Simulation summary

Q: What does r2SCAN give for TaNb2Ru5 [Pbam, #55]?
A: The unscreened plasma energy of the conduction electrons is 3.34 eV, the smallest eigenvalue of the unscreened plasma frequency tensor is 2.67 eV, the energy of the lowest plasmon mode is 10.93 eV, the percentage of solar radiation absorbed by an opaque slab is 41 %, the T_vis of a 10 nm film is 10 % and the width of the photon-energy range with hyperbolic dispersion is 0.00 eV.

Q: What does r2SCAN give for Hf2GeAs [P4/mmm]?
A: The unscreened plasma energy of the conduction electrons is 5.19 eV, the smallest eigenvalue of the unscreened plasma frequency tensor is 5.09 eV, the energy of the lowest plasmon mode is 19.14 eV, the percentage of solar radiation absorbed by an opaque slab is 50 %, the T_vis of a 10 nm film is 28 % and the width of the photon-energy range with hyperbolic dispersion is 0.00 eV.

Task: estimate the r2SCAN result for Sc6GeSi2Se3 [C2/m, #12].
Answer: unscreened plasma energy of the conduction electrons 2.58 eV, smallest eigenvalue of the unscreened plasma frequency tensor 2.32 eV, energy of the lowest plasmon mode 17.45 eV, percentage of solar radiation absorbed by an opaque slab 56 %, T_vis of a 10 nm film 36 % and width of the photon-energy range with hyperbolic dispersion 0.00 eV

Q: What does r2SCAN give for Sr2Pd4AuSb3 [P-4m2, #115]?
A: The unscreened plasma energy of the conduction electrons is 4.37 eV, the smallest eigenvalue of the unscreened plasma frequency tensor is 3.45 eV, the energy of the lowest plasmon mode is 12.37 eV, the quasi-static Q_LSPR (−ε1/ε2) at 633 nm is 0.42, the percentage of solar radiation absorbed by an opaque slab is 44 % and the T_vis of a 10 nm film is 44 %.

Task: estimate the r2SCAN+rVV10 result for Y4BiAs2Se [P2/m, #10].
Answer: unscreened plasma energy of the conduction electrons 3.59 eV, smallest eigenvalue of the unscreened plasma frequency tensor 3.45 eV, energy of the lowest plasmon mode 1.00 eV, width of the transparent region above the plasmon frequency 0.00 eV, percentage of solar radiation absorbed by an opaque slab 64 % and T_vis of a 10 nm film 47 %

Q: What does r2SCAN+rVV10 give for NiSe [R-3m, #166]?
A: The unscreened plasma energy of the conduction electrons is 4.67 eV, the smallest eigenvalue of the unscreened plasma frequency tensor is 2.79 eV, the energy of the lowest plasmon mode is 3.58 eV, the width of the transparent region above the plasmon frequency is 0.00 eV, the quasi-static Q_LSPR (−ε1/ε2) at 633 nm is 0.81 and the percentage of solar radiation absorbed by an opaque slab is 39 %.

Task: estimate the r2SCAN result for Ta6Mn5Ru [Immm].
Answer: unscreened plasma energy of the conduction electrons 4.29 eV, smallest eigenvalue of the unscreened plasma frequency tensor 4.21 eV, energy of the lowest plasmon mode 22.59 eV, percentage of solar radiation absorbed by an opaque slab 45 %, T_vis of a 10 nm film 11 % and width of the photon-energy range with hyperbolic dispersion 0.00 eV

Task: estimate the r2SCAN result for ScPtCuAu [I-4m2, #119].
Answer: unscreened plasma energy of the conduction electrons 4.84 eV, smallest eigenvalue of the unscreened plasma frequency tensor 4.29 eV, energy of the lowest plasmon mode 11.20 eV, interband threshold energy Eib 0.55 eV, percentage of solar radiation absorbed by an opaque slab 44 % and T_vis of a 10 nm film 17 %

Q: What does r2SCAN+rVV10 give for NiAlTe [R3m, #160]?
A: The unscreened plasma energy of the conduction electrons is 2.25 eV, the smallest eigenvalue of the unscreened plasma frequency tensor is 1.87 eV, the energy of the lowest plasmon mode is 17.47 eV, the percentage of solar radiation absorbed by an opaque slab is 59 %, the T_vis of a 10 nm film is 36 % and the width of the photon-energy range with hyperbolic dispersion is 0.00 eV.

Q: What does r2SCAN give for NiRhZnAl [F-43m, #216]?
A: The unscreened plasma energy of the conduction electrons is 5.67 eV, the energy of the lowest plasmon mode is 19.37 eV, the quasi-static Q_LSPR (−ε1/ε2) at 633 nm is 0.20, the percentage of solar radiation absorbed by an opaque slab is 40 %, the T_vis of a 10 nm film is 31 % and the mean ε2 over 800–2500 nm (interband only, no Drude term) is 22.

Task: estimate the r2SCAN result for Hf4AgZn [P4/mmm, #123].
Answer: unscreened plasma energy of the conduction electrons 3.20 eV, smallest eigenvalue of the unscreened plasma frequency tensor 2.51 eV, energy of the lowest plasmon mode 13.53 eV, percentage of solar radiation absorbed by an opaque slab 45 %, T_vis of a 10 nm film 22 % and width of the photon-energy range with hyperbolic dispersion 0.00 eV

Task: estimate the r2SCAN result for CaRuGa2 [Pnma].
Answer: unscreened plasma energy of the conduction electrons 2.30 eV, smallest eigenvalue of the unscreened plasma frequency tensor 1.80 eV, energy of the lowest plasmon mode 14.62 eV, percentage of solar radiation absorbed by an opaque slab 51 %, T_vis of a 10 nm film 31 % and width of the photon-energy range with hyperbolic dispersion 0.00 eV

Q: What does r2SCAN give for Mo2RhPt [Pmm2, #25]?
A: The unscreened plasma energy of the conduction electrons is 5.98 eV, the smallest eigenvalue of the unscreened plasma frequency tensor is 4.83 eV, the energy of the lowest plasmon mode is 12.24 eV, the percentage of solar radiation absorbed by an opaque slab is 36 %, the T_vis of a 10 nm film is 11 % and the width of the photon-energy range with hyperbolic dispersion is 0.00 eV.

Task: estimate the r2SCAN result for Ti3ZnN [Cmcm, #63].
Answer: unscreened plasma energy of the conduction electrons 3.26 eV, smallest eigenvalue of the unscreened plasma frequency tensor 1.73 eV, energy of the lowest plasmon mode 15.46 eV, quasi-static Q_LSPR (−ε1/ε2) at 633 nm 0.01, percentage of solar radiation absorbed by an opaque slab 46 % and T_vis of a 10 nm film 26 %

Q: What does r2SCAN give for MgTa3S6 [P6322, #182]?
A: The unscreened plasma energy of the conduction electrons is 2.58 eV, the smallest eigenvalue of the unscreened plasma frequency tensor is 1.61 eV, the energy of the lowest plasmon mode is 0.91 eV, the width of the transparent region above the plasmon frequency is 1.04 eV, the percentage of solar radiation absorbed by an opaque slab is 70 % and the T_vis of a 10 nm film is 54 %.

Task: estimate the r2SCAN result for Pt2B [Pnnm, #58].
Answer: unscreened plasma energy of the conduction electrons 5.81 eV, smallest eigenvalue of the unscreened plasma frequency tensor 4.87 eV, energy of the lowest plasmon mode 11.30 eV, percentage of solar radiation absorbed by an opaque slab 47 %, T_vis of a 10 nm film 28 % and width of the photon-energy range with hyperbolic dispersion 0.00 eV

Q: What does r2SCAN give for NiPdAuIn [Pmmm]?
A: The unscreened plasma energy of the conduction electrons is 3.72 eV, the smallest eigenvalue of the unscreened plasma frequency tensor is 3.27 eV, the quasi-static Q_LSPR (−ε1/ε2) at 633 nm is 0.29, the percentage of solar radiation absorbed by an opaque slab is 36 %, the T_vis of a 10 nm film is 22 % and the width of the photon-energy range with hyperbolic dispersion is 0.00 eV.

Q: What does r2SCAN give for Sc3IrGaAl2Ge2 [Amm2, #38]?
A: The unscreened plasma energy of the conduction electrons is 2.79 eV, the smallest eigenvalue of the unscreened plasma frequency tensor is 2.63 eV, the energy of the lowest plasmon mode is 16.42 eV, the percentage of solar radiation absorbed by an opaque slab is 52 %, the T_vis of a 10 nm film is 21 % and the width of the photon-energy range with hyperbolic dispersion is 0.00 eV.

Task: estimate the r2SCAN result for Rh2ZrAl [P4/mmm].
Answer: unscreened plasma energy of the conduction electrons 5.54 eV, smallest eigenvalue of the unscreened plasma frequency tensor 4.95 eV, energy of the lowest plasmon mode 15.13 eV, percentage of solar radiation absorbed by an opaque slab 42 %, T_vis of a 10 nm film 23 % and width of the photon-energy range with hyperbolic dispersion 0.00 eV

Task: estimate the r2SCAN result for TaNbMnRu [P4mm, #99].
Answer: unscreened plasma energy of the conduction electrons 4.13 eV, smallest eigenvalue of the unscreened plasma frequency tensor 3.23 eV, energy of the lowest plasmon mode 10.87 eV, percentage of solar radiation absorbed by an opaque slab 41 %, T_vis of a 10 nm film 14 % and width of the photon-energy range with hyperbolic dispersion 0.00 eV

Q: What does r2SCAN give for VRuRh6 [P4/mmm, #123]?
A: The unscreened plasma energy of the conduction electrons is 5.82 eV, the smallest eigenvalue of the unscreened plasma frequency tensor is 5.59 eV, the energy of the lowest plasmon mode is 9.40 eV, the quasi-static Q_LSPR (−ε1/ε2) at 633 nm is 0.52, the percentage of solar radiation absorbed by an opaque slab is 22 % and the T_vis of a 10 nm film is 7 %.

Task: estimate the r2SCAN+rVV10 result for C6HN2OS4 [Fdd2, #43].
Answer: unscreened plasma energy of the conduction electrons 0.65 eV, smallest eigenvalue of the unscreened plasma frequency tensor 0.32 eV, energy of the lowest plasmon mode 0.58 eV, width of the transparent region above the plasmon frequency 1.02 eV, percentage of solar radiation absorbed by an opaque slab 76 % and T_vis of a 10 nm film 76 %

Task: estimate the r2SCAN result for TmMg2 [P63/mmc, #194].
Answer: unscreened plasma energy of the conduction electrons 3.64 eV, smallest eigenvalue of the unscreened plasma frequency tensor 3.50 eV, energy of the lowest plasmon mode 11.67 eV, quasi-static Q_LSPR (−ε1/ε2) at 633 nm 0.48, percentage of solar radiation absorbed by an opaque slab 31 % and T_vis of a 10 nm film 36 %

Task: estimate the r2SCAN result for Rh3PdSb2 [Pmc21, #26].
Answer: unscreened plasma energy of the conduction electrons 2.70 eV, smallest eigenvalue of the unscreened plasma frequency tensor 2.07 eV, energy of the lowest plasmon mode 20.87 eV, quasi-static Q_LSPR (−ε1/ε2) at 633 nm 0.03, percentage of solar radiation absorbed by an opaque slab 45 % and T_vis of a 10 nm film 24 %